DFT results

Y3Cu9ZnGa5 (space group C2/c), dopants on mutually distant sites | hybrid DFT (HSE06) (remark: doubtful: it includes the strain energy of another functional's geometry) | interaction energy of the pair (negative for attraction): 0.006 eV
Ba2AgSbO6 (space group I4/m), (100) surface, 11.2 Å film | MACE-MPA-0 (machine-learned potential) | surface energy: 0.71 J/m²
Co5CuAl6 (space group Cmmm) | vdW-DF2 (remark: doubtful: it includes the strain energy of another functional's geometry) | formation energy: -0.49 eV per atom
Ca3Mg3Ni4O12 (space group Cmmm) | DFT (r2SCAN) | density: 4.250 g/cm³ | mean distance to the nearest neighbour: 1.944 Å | lattice constant a: 5.125 Å | lattice constant b: 18.43 Å | lattice constant c: 5.128 Å | mean distance from Ca to its nearest neighbour: 2.286 Å
CuNb2O6 (space group P-1), (100) surface, 14.6 Å film | r²SCAN+D3(BJ) (remark: not the ground state) | net magnetic moment: 0.11 μB per atom
Cu2AlTeSe2 (space group Cmc2_1) | mBEEF (remark: doubtful: it includes the strain energy of another functional's geometry) | formation energy: -0.41 eV per atom
Cr3Rh7 (space group C2/m) | DFT-PBEsol (remark: not the ground state) | lattice constant a: 13.51 Å | lattice constant b: 3.734 Å | lattice constant c: 5.274 Å | density: 11.19 g/cm³ | mean distance to the nearest neighbour: 2.596 Å | β of the conventional cell: 102.1 °
Zn5SeTe4 (space group Cm) | Stillinger-Weber (force field) (remark: without LO-TO splitting) | highest zone-center phonon frequency: 305 cm⁻¹
La2Y3ScTe6 (space group C2/m), Bi(Y) (site 2 of 2), dopant: Bi, 11.1% | DFT-PBEsol | lattice constant a: 19.24 Å | lattice constant b: 4.395 Å | lattice constant c: 8.565 Å | mean distance from the doped site to its 6 nearest neighbours: 3.264 Å | change in volume per atom: 1.634 %
Ca2PdCu4Ge3 (space group P-4m2), neutral Va(Ge) (5-fold site), 30-site supercell | r²SCAN+SOC | density of states within about 0.4 eV of the Fermi level: 0.401 states/eV per atom
Ag2SnTe3 (space group Fdd2) | PET-OMat-S (machine-learned potential) | formation energy: -0.15 eV per atom
LiAgCl2 (space group P-4m2), Te(Cl), substitution level 1/16 | MGGAC | net spin moment of the cell: 0.998 μB | largest spin moment on one atom: 0.392 μB
PtBiS (space group P2_13) | hybrid DFT (HSE06) (remark: doubtful: it includes the strain energy of another functional's geometry) | formation energy: -0.37 eV per atom
Sr2AlO4 (space group I4/mmm), (100) surface plane, 9.4 Å thick film | DFT (r2SCAN) | work function: 5.01 eV
Hf2TiSe2Te4, Br substituting for Te (next to 3 Hf) in a sheet, 1 in 12 | DFT (r2SCAN) (remark: doubtful) | work function: 4.86 eV
CaMg5Ag2 (space group Immm), (010) surface plane, 4.3 Å thick film | MACE-MPA-0 (machine-learned potential) | surface energy: 0.69 J/m²
InGaZnO4 (space group R3m), Sc(Zn), substitution level 1/4 | DFT (r2SCAN) | substitution energy: -3.73 eV
Au2Ag3 (space group R-3m) | DFT (LDA) | volume: 16.4 Å³ per atom
Ti5WRu4 (space group P4/mmm) | hybrid DFT (HSE06) (remark: doubtful: it includes the strain energy of another functional's geometry) | formation energy: -0.78 eV per atom
Cu2ZnGeTe4 (space group I-4), Co substituting for Zn, 1 in 4 | DFT (LDA) (remark: doubtful: it includes the strain energy of another functional's geometry) | substitution energy: 1.68 eV
Hg2ZnSTe2 (space group P3m1), (11-20) surface plane, 6.5 Å thick film | HSEsol | ionization potential: 5.81 eV
AuAl8 (space group I4/mmm), (100) surface, 8.5 Å film | DFT (r2SCAN) (remark: doubtful: it includes the strain energy of another functional's geometry) | surface energy: 1.09 J/m²
CoPt2Pd2 (space group I4/mmm) | DFT (r2SCAN) | density of states within about 0.2 eV of the Fermi level: 0.946 states/eV per atom | spin polarisation near the Fermi level: -41.55 % | largest spin moment on one atom: 2.262 μB
Zr4NiCu (space group P4/mcc) | hybrid DFT (HSE06) | density of states within about 0.4 eV of the Fermi level: 0.858 states/eV per atom
RbHS (space group R3m), (11-20) surface plane, 7.7 Å thick film | optB86b-vdW | electron affinity: 2.05 eV
Pb2Sn2HgS5 (space group Cm) | r²SCAN+SOC (remark: doubtful: it includes the strain energy of another functional's geometry) | formation energy: -0.44 eV per atom
Mg3Hf2 (space group R-3m), (11-20) surface plane, 11.1 Å thick film | DFT (r2SCAN) | surface energy: 1.35 J/m²
Ba2PdAu3Ga4 (space group P-4m2), neutral Va(Ba), 30-site supercell | r²SCAN+SOC | density of states within about 0.4 eV of the Fermi level: 0.485 states/eV per atom
Mn5Fe2Ni3 (space group Cmmm), (110) surface, 6.9 Å film | DFT-PBEsol (remark: doubtful) | density of states within about 0.2 eV of the Fermi level: 1.016 states/eV per atom | spin polarisation near the Fermi level: 17.84 % | largest spin moment on one atom: 3.657 μB
In5GaP2As4 (space group P3m1), neutral Va(In) (site 5 of 5), 48-site supercell | DFT (r2SCAN) | mean outward shift of the defect site's first shell of neighbours: -0.309 Å | largest shift of a host atom: 0.354 Å
Cs4RbKSb2 (space group P-6m2) | B3PW91 | calculated widest gap near the Fermi level: 1.119 eV | calculated gap between filled and empty levels: 1.119 eV
WVS3Te (space group P3m1), neutral Va(V) (6-fold site), vs. pure elements, 36 atoms/cell | r²SCAN+D3(BJ) (remark: doubtful: it includes the strain energy of another functional's geometry) | formation energy: 5.47 eV